DFT results

crystal; space group; theory; result
Ti3Nb; I4/mmm, #139; DFT (r2SCAN); "unscreened free-carrier plasma energy ħω_p 4.06 eV; smallest principal value of unscreened ħω_p 3.95 eV; ħω of the lowest plasmon 9.85 eV; localised surface plasmon Q factor (−ε1/ε2) for 633 nm light 0.07; percentage of solar radiation absorbed by an opaque slab 36 %; luminous transmittance of a 10 nm thick film 24 %"
C16H6O8Zn2; C2/c, #15; r2SCAN+rVV10; "average QTAIM atomic volume of Zn 11.2 Å^3; average QTAIM atomic volume of H 6.7 Å^3; average QTAIM atomic volume of C 9.3 Å^3; average QTAIM atomic volume of O 16.5 Å^3"